crystal, case, theory, remark, result
amorphous indium gallium zinc oxide with an atomic ratio of In:Ga:Zn = 1:1:2, "O atom (bonded to 2 In, 1 Ga and 1 Zn at 1.96 to 2.18 Å), defect-free, melt-quenched sample 7", HSE06 on r2SCAN geometries, such values missed their lab check; a learned potential made the glass, ¹⁷O quadrupole coupling constant (C_Q) 3.30 MHz
Ga2O3 in the amorphous state, "O atom (bonded to 3 Ga; 3.05 Å from the defect) at an O vacancy with one H 2.1 Å away (charge -1; as H on metal; the missing O was bonded to 3 Ga; the metals nearest to the vacant site are Ga at 1.4 Å, Ga at 1.6 Å, Ga at 2.2 Å, Ga at 3.2 Å and Ga at 3.6 Å)", HSE06 on r2SCAN geometries, such values missed their lab check; a learned potential made the glass; metals trap two of the electrons, ¹⁷O quadrupole coupling constant (C_Q) 5.83 MHz
In-Zn-O in the amorphous phase (In:Zn at. ratio 1:2), "O atom (bonded to 1 In and 3 Zn; 3.13 Å from the defect) at interstitial H (charge -1; as H on metal; nearest metals Zn at 1.9 Å, In at 1.9 Å, Zn at 1.9 Å, Zn at 3.2 Å and Zn at 3.2 Å)", LAK on r2SCAN geometries, "such values missed their lab check; a learned potential made the glass; usually not the lowest form at this charge; includes a lasting rearrangement of the glass; the sign means little, as η is near 1", ¹⁷O quadrupole coupling constant (C_Q) -2.55 MHz
In-Zn-O in the amorphous phase (In:Zn at. ratio 1:5), "O atom (bonded to 4 Zn; 3.94 Å from the defect) at an O vacancy holding two H (charge 0; as two H on metals; the missing O was bonded to 2 In and 2 Zn; nearest metals Zn at 1.9 Å, In at 2.2 Å, In at 2.5 Å, Zn at 2.7 Å and Zn at 3.6 Å)", r2SCAN, such values missed their lab check; a learned potential made the glass, ¹⁷O quadrupole coupling constant (C_Q) -2.46 MHz; ηQ 0.81
amorphous indium gallium zinc oxide with an atomic ratio of In:Ga:Zn = 1:2:1, "O atom (bonded to 2 In, 1 Ga and 1 Zn; 3.27 Å from the defect) at interstitial H (charge -1; as H on metal; nearest metals Zn at 1.7 Å, Ga at 1.9 Å, Zn at 2.4 Å, Ga at 2.5 Å and In at 3.4 Å)", r2SCAN, "such values missed their lab check; a learned potential made the glass; usually not the lowest form at this charge; the sign means little, as η is near 1", ¹⁷O quadrupole coupling constant (C_Q) -2.96 MHz; ηQ 0.96
In-Ga-O in the amorphous phase (In:Ga at. ratio 2:1), "O atom (bonded to 2 In and 1 Ga at 1.84 to 2.10 Å), defect-free, melt-quenched sample 7", HSE06 on r2SCAN geometries, such values missed their lab check; a learned potential made the glass, ¹⁷O quadrupole coupling constant (C_Q) 5.78 MHz
amorphous indium gallium zinc oxide with an atomic ratio of In:Ga:Zn = 4:1:1, "O atom (bonded to 2 In and 1 Ga; 2.85 Å from the defect) at an O vacancy holding two H (charge +2; as one H on metal and a hydroxyl; the missing O was bonded to 3 In and 1 Zn; nearest metals In at 2.1 Å, In at 2.3 Å, Zn at 2.3 Å, In at 2.6 Å and Ga at 3.3 Å)", HSE06 on r2SCAN geometries, such values missed their lab check; a learned potential made the glass, ¹⁷O quadrupole coupling constant (C_Q) 3.29 MHz
InGaZnO4 in the amorphous state, "O atom (bonded to 2 In and 2 Zn; 3.71 Å from the defect) at an O vacancy with one H 2.7 Å away (charge -1; as H on metal; the missing O was bonded to 1 In and 2 Zn; the metals nearest to the vacant site are Zn at 1.2 Å, Zn at 1.8 Å, In at 2.3 Å, Ga at 2.9 Å and Ga at 2.9 Å)", HSE06 on r2SCAN geometries, "such values missed their lab check; a learned potential made the glass; metals trap two of the electrons, and in HSE06 such forms are almost never as stable as charge +1", ¹⁷O quadrupole coupling constant (C_Q) -3.34 MHz
In-Ga-O in the amorphous phase (In:Ga at. ratio 1:5), "O atom (bonded to 3 Ga at 1.81 to 2.13 Å), defect-free, melt-quenched sample 5", r2SCAN, such values missed their lab check; a learned potential made the glass, ¹⁷O quadrupole coupling constant (C_Q) 2.57 MHz; ηQ 0.27
amorphous indium gallium zinc oxide with an atomic ratio of In:Ga:Zn = 2:3:1, "O atom (neighbours Ga at 1.80 Å (which has 4 O), In at 2.09 Å (5 O), In at 2.15 Å (5 O); 3.24 Å from the defect) at an O vacancy (charge +2; the missing O was bonded to 2 Ga and 1 Zn; nearest metals Ga at 1.7 Å, Ga at 2.3 Å, Zn at 2.5 Å, Ga at 3.4 Å and Zn at 3.7 Å)", LAK on r2SCAN geometries, such values missed their lab check; a learned potential made the glass; includes a lasting rearrangement of the glass, ¹⁷O quadrupole coupling constant (C_Q) 4.85 MHz; ηQ 0.74
amorphous indium gallium zinc oxide with an atomic ratio of In:Ga:Zn = 1:1:4, "O atom (bonded to 1 In, 1 Ga and 1 Zn; 2.79 Å from the defect) at an O vacancy with one H 3.0 Å away (charge -1; as H on metal; the missing O was bonded to 1 In and 2 Zn; the metals nearest to the vacant site are In at 1.5 Å, Zn at 1.7 Å, Zn at 2.6 Å, Ga at 3.1 Å and Zn at 3.1 Å)", r2SCAN, "such values missed their lab check; a learned potential made the glass; metals trap two of the electrons, and in HSE06 such forms are almost never as stable as charge +1", ¹⁷O quadrupole coupling constant (C_Q) 4.18 MHz; ηQ 0.43
In-Zn-O in the amorphous phase (In:Zn at. ratio 2:1), "O atom (neighbours In at 2.06 Å (which has 5 O), In at 2.12 Å (5 O), In at 2.20 Å (6 O); 2.85 Å from the defect) at interstitial H (charge -1; as H on metal; nearest metals In at 2.0 Å, In at 2.1 Å, In at 2.8 Å, In at 3.0 Å and Zn at 3.0 Å)", LAK on r2SCAN geometries, such values missed their lab check; a learned potential made the glass; usually not the lowest form at this charge; includes a lasting rearrangement of the glass, ¹⁷O quadrupole coupling constant (C_Q) 4.25 MHz; ηQ 0.26